DFT results

Calculations on orthorhombic CuMgGeO4 (space group Imma, no. 74) with r2SCAN+U yield a volume of 10 Å3/atom. With r2SCAN+U, we obtain for cubic Li4CeCu3F12 (space group Im-3, no. 204) a volume of 10 Å3/atom. Calculations on rhombohedral K2AcNp3O12 (space group R-3m, no. 166) with r2SCAN yield a volume of 17 Å3/atom. Calculations on orthorhombic ordered NbAs0.5P0.5 (space group Imm2, no. 44) with r2SCAN yield a volume of 17 Å3/atom.